Simulation summary

DFT-HSE06 predicts that In on Si's site next to interstitial Fe in diamond cubic Si (Fd-3m) (charge 0, spin 3/2, about C2v symmetry, nucleus: Si with 4 Si at 2.34 to 2.36 Å, 4.57 Å from the atom with the most spin, mean of 4 alike) has an atomic spin population (Voronoi partitioning) of 0.008 electrons, a spin-up minus spin-down s occupation in the atom's PAW sphere of 0.001 electrons and a l = 1 component of the spin population in the atom's PAW sphere of 0.004 electrons.